r²SCAN gives the neutral point defect Xeᵢ in filled skutterudite BaOs₄Sb₁₂ (34 atoms/cell) (remark: doubtful: the cell, or its vacuum, may be too small for this result) a max. displacement of host atoms of 1.326 Å.
HSE12s predicts that La₈Rh₅Co (No. 82) has a D(E) averaged from about 0.4 eV below to about 0.4 eV above EF of 0.469 states/eV per atom.
PBEsol predicts that the point defect Ag_Mg in MgHfAl₂ (No. 123) (1 of 8 replaced) has a D(E) averaged from about 0.4 eV below to about 0.4 eV above EF of 0.322 states/eV per atom.
PBEsol predicts that the point defect Fe_Ti in Ti₃Sn (No. 221) (1 of 24 replaced) has a D(E) averaged from about 0.4 eV below to about 0.4 eV above EF of 1.404 states/eV per atom, a spin polarization ratio near the Fermi energy of -0.47 %, a cell spin magnetic moment of 3.583 Bohr magnetons and a maximum site-projected spin moment of 2.270 Bohr magnetons.